Calculated properties

[HSE06] Ta2MoSi2C5 [P3m1], P3m1-ordered, unlike-pair fraction 21% (remark: doubtful: it includes the strain energy of another functional's geometry): energy relative to the P3m1 ordering with 43% unlike pairs = -29.93 meV/atom
[rVV10] C18H15ClF3NO [P1] (remark: doubtful: the cell isn't fully relaxed; without LO-TO splitting): highest-frequency Γ mode without LO–TO splitting = 3303 cm-1
[r2SCAN+SOC] A15 Cr3Rh, sheared by +4.5% between the [110] and [001] axes: average DOS within approximately ±0.2 eV of the Fermi level = 1.502 states/eV per atom
[HSE06] V5AgC2 [Immm]: ΔH_f = -0.31 eV atom⁻¹
[r²SCAN] Cd3Hg4SSe6 [Cm]: avg. NN distance at the Hg site (4 neighbors) = 2.667 Å
[r²SCAN] BaSn3O4 [P-62c]: lattice constant a = 7.699 Å, c-axis length = 6.073 Å, volumetric mass density = 5.938 g/cm3, mean nearest-neighbor separation = 2.181 Å
[PBEsol] CrPt4PdP [P4/mmm]: average DOS within approximately ±0.2 eV of the Fermi level = 0.801 states/eV per atom, spin polarization ratio near the Fermi energy = 83.96 %, maximum atom-resolved spin moment = 3.035 μ_B
[PBEsol] CoNiInSb [Pmma] (remark: without LO-TO splitting): highest-frequency Γ mode without LO–TO splitting = 273 cm-1
[r²SCAN] CoPSe [P213]: bulk modulus = 145 GPa
[PBEsol] Al2STe2 [Imm2]: direction-averaged hole mass m_h (harmonic mean) = 0.491 mₑ, Voigt–Reuss–Hill shear modulus = 16.81 GPa, Young's modulus (Voigt–Reuss–Hill average) = 41.15 GPa, Poisson's ratio from the Hill-averaged bulk and shear moduli = 0.224, aggregate compressional wave velocity V_P = 3.444 km s⁻¹
[WC] LiICl2 [P6_3/mmc]: median ħω of optical transitions = 5.843 eV
[r²SCAN] GdHfN2 [R-3m]: total magnetic moment per atom = 1.76 μB/atom